* gaseous SiF4(NHMe2), name: (dimethylamine)tetrafluorosilicon: G0W0@ωB97X-D3(BJ)//ωB97X-D3(BJ) (remark: not checked against measurements) binding energy of occupied level 15 (counted from the highest, with levels of like energy grouped) 22.6 eV, binding energy of occupied level 16 (counted from the highest, with levels of like energy grouped) 24.3 eV, binding energy of occupied level 17 (counted from the highest, with levels of like energy grouped) 30.2 eV, binding energy of occupied level 18 (counted from the highest, with levels of like energy grouped) 36.0 eV, binding energy of occupied level 19 (counted from the highest, with levels of like energy grouped) 37.3 eV
* gaseous Ge(OH)(OiPr), name: hydroxo(isopropoxo)germanium: G0W0@ωB97X-D3(BJ)//ωB97X-D3(BJ) (remark: not checked against measurements) binding energy of occupied level 15 (counted from the highest, with levels of like energy grouped) 22.6 eV, binding energy of occupied level 16 (counted from the highest, with levels of like energy grouped) 24.6 eV, binding energy of occupied level 17 (counted from the highest, with levels of like energy grouped) 30.5 eV
* gaseous SiH3(CH2Ph), name: (benzyl)silane: G0W0@ωB97X-D3(BJ)//ωB97X-D3(BJ) (remark: not checked against measurements) binding energy of occupied level 15 (counted from the highest, with levels of like energy grouped) 22.0 eV, binding energy of occupied level 16 (counted from the highest, with levels of like energy grouped) 23.5 eV, binding energy of occupied level 17 (counted from the highest, with levels of like energy grouped) 24.2 eV, binding energy of occupied level 18 (counted from the highest, with levels of like energy grouped) 26.5 eV